Within ωB97M-V//ωB97X-D3(BJ), the gas-phase dissociative ionization e⁻ + MoEtCl → MoCl⁺ + C2H5 + 2 e⁻ (remark: not checked against measurements) is found to have a thermochemical threshold at 0 K of 10.46 eV.
Within HSE06//r²SCAN+rVV10, the removal of one surface atom as H2O(g) on rearranged form of bare monoclinic HfO2(001), after adsorbing 11.4 HBr per nm² (1.05 nm² cell) (remark: not checked against measurements; a rebuilt layer, which a real surface needn't reach; an upper bound) is found to have a lowest removal energy found among the sites, with any ligands supplied by the surface of 1.48 eV.
Within rev-vdW-DF2//r²SCAN+rVV10, the reaction N-H* + Ru(PhEt)(Et-chd) → N-Ru(PhEt)(Et-chd·H)* (Ru(PhEt)(Et-chd) = (1-ethyl-1,4-cyclohexadiene)(ethylbenzene)ruthenium) on amorphous Si3N4 film surface with NH2 and NH site densities of 4.3 and 4.3 nm⁻², respectively (1.16 nm² cell) (remark: not checked against measurements; its edge-sharing tetrahedra may be unusually reactive; one patch of a glass that a learned potential made; the path runs on past a lower product; the slab has a lower form) is found to have an E(adsorbed products) − E(separated reactants) of 0.78 eV.
The reaction Co(CO)3* + CO(g) → Co(CO)4* at the added Co atom (originally bonded to 3 Co) on Co(0001) slab with an adatom (1.31 nm² cell) was studied in r²SCAN+rVV10 (remark: not checked against measurements; a state may be metastable), where its ligand uptake energy (negative = exothermic) equals -1.74 eV.
gaseous [GaCl2(OAc)]2 was studied in PBE0-D3(BJ), where its shortest Ga-Cl bond length (center to ligand) equals 2.117 Å, its maximum Ga-Cl distance between the central atom and its ligands equals 2.135 Å, its shortest Ga-O bond length (center to ligand) equals 1.895 Å, its maximum Ga-O distance between the central atom and its ligands equals 1.905 Å, its IAO charge on the central Ga equals 0.96 e and its Bader charge of the central Ga atom equals 1.82 e.
Within vdW-DF2, the TDMAHf/Pd(111) adsorption system (bare surface) (coverage 0.95 per nm², intact) is found to have a shortest bond from adsorbate Hf to surface Pd of 2.89 Å.
Within HSE06 (partly with r²SCAN force constants) + T-matrix and Boltzmann transport, Al on In's site in bixbyite In2O3 (Ia-3) (S6-symmetric In site, neutral, 1e20 defects/cm³, 300 K, relaxation-time approximation) (remark: the same calculation in r2SCAN missed its lab check) is found to have a cut-off frequency below which phonon modes account for 50% of the lattice heat conduction of 1.5 THz and a phonon mean free path (MFP) at which cumulative κ reaches 50% of the total of 120 nm.
Within r2SCAN, an O atom (bonded to 2 In and 1 Ga; 2.46 Å from the defect) at interstitial H (charge +1; as a hydroxyl; nearest metals Zn at 2.4 Å, Ga at 2.5 Å, In at 2.8 Å, In at 2.9 Å and Zn at 2.9 Å) in amorphous InGaZnO4 (remark: not checked against measurements; a learned potential made the glass; includes a lasting rearrangement of the glass; without the cell's charged background, about 0.2 eV higher per unit of positive charge; with the core hole its sign may differ) is found to have an initial-state oxygen 1s core-electron binding energy minus its mean value in the film without defects of -0.27 eV and an initial-state O 1s core-level binding energy shift relative to the same atom in the defect-free structure of -0.12 eV.
Within rev-vdW-DF2, the reaction Ni(PF3)4* → Ni(PF3)3* + PF3* on Ni/Si-terminated NiSi(111) precovered with 13.0 Si per nm² (1.54 nm² cell) (remark: the surface itself rearranges; the search may have missed a lower arrangement of the layer) is found to have a r(Ni···P) of the scissile bond in the transition structure of 2.51 Å, an abs(ν_imag) at the TS, rigid slab of 89 cm^-1, a q_ads(TS), net Bader charge of -0.23 e and an E_ZPE(TS) − E_ZPE(IS) of -0.05 eV.
ZrNiBi intermetallic (F-43m) (r2SCAN structure) was studied in PBEsol, where its average Fermi velocity equals 4.39 ×10⁵ m/s.
Within RPBE on r²SCAN geometries, a vacant Ta site in amorphous Ta4N (mean over sites) (remark: not checked against measurements; a learned potential made the glass; sites were chosen for an easy hop of the host's atom) is found to have a vacancy formation energy relative to bulk Ta of 2.77 eV.
Within r²SCAN with semicore states, an O atom (bonded to 2 In, 1 Ga and 1 Zn at 1.85 to 2.31 Å) in amorphous In-Ga-Zn oxide (In:Ga:Zn = 2:1:2) (defect-free, quenched sample 2) (remark: such values missed their lab check; a learned potential made the glass) is found to have a ¹⁷O C_Q of 2.77 MHz.
the gas-phase dissociative ionization e⁻ + IrCl(CO) → Ir(CO) + Cl⁺ + 2 e⁻ was studied in CCSD(T)//ωB97X-D3(BJ) (remark: not checked against measurements), where its thermochemical threshold at 0 K equals 16.19 eV.
tetragonal (P42/nmc) ZrO2 with Si on 6.25% of the cation sites (clamped to the polar phase's (001) plane at +2% biaxial strain, in its own lowest orientation, one quasi-random Zr30Si2O64 cell) was studied in LDA (remark: the same calculation in r2SCAN+rVV10 missed its lab check; the tetragonal cell is distorted, and is tetragonal only on average), where its mean static dielectric constant at fixed strain equals 23.7, its static relative permittivity perpendicular to the film plane, strain held fixed, 4-fold axis lying in the plane equals 26.0, its minimum principal static dielectric constant (clamped, constant strain) equals 19.5, its intermediate principal component of the static permittivity tensor (clamped) equals 25.0 and its greatest principal value of the static relative permittivity tensor at zero strain change equals 26.6.
Within HSE06, an O vacancy with added H near the interface of SiO2 on 4H-SiC(11-20) (0.6 Å into the amorphous SiO2 from interface 1) (remark: one site in one model; shallow levels aren't counted; the passivant doesn't stay bonded at the defect) is found to have a most stable defect charge state at the valence-band edge of 4H-SiC of 1 e and a q(EF = EC), 4H-SiC of -1 e.
Within PBEsol on HSE06 geometries, interstitial O next to interstitial O in α-quartz SiO2 (P3221) (charge +1, spin 1/2, about C2 symmetry, nucleus: Si with 4 O at 1.60 to 1.62 Å, 3.59 Å from the atom with the most spin, mean of 2 alike) is found to have a Voronoi spin population of the atom of 0.000 electrons.